With r²SCAN, we obtain for Fe2Co3PtNi6 (Pm) a calculated energy band gap of 0.00 eV.
Calculations on Li4NH (I4_1/a) (-1% biaxial strain in the (100) plane) with PBE0@PBE yield a calculated energy band gap of 3.72 eV.
Calculations on KNa2Cl3 (Immm) (+3% uniaxial strain along [100]) with PBEsol yield a calculated energy band gap of 4.84 eV.
In the lab, unstrained AlN (hexagonal, P63mc) shows a band gap of 5.9 eV (293 K). With HSE03, we obtain for wurtzite AlN (+2% uniaxial strain along [0001]) a calculated energy band gap of 5.28 eV.
With PBE0, we obtain for Ga3As2Sb (I-4m2) a calculated energy band gap of 1.19 eV.
With PBE, we obtain for SrCaGa2H2F8 (I4/mmm) (-2% biaxial strain in the (100) plane) a calculated energy band gap of 4.77 eV.
Calculations on P2Se5 (Fdd2) with rev-vdW-DF2 yield a calculated energy band gap of 0.29 eV.
Calculations on InGa2N3 (P3m1) (+4.5% shear strain between [11-20] and [0001]) with HSE06@PBE yield a calculated energy band gap of 1.33 eV.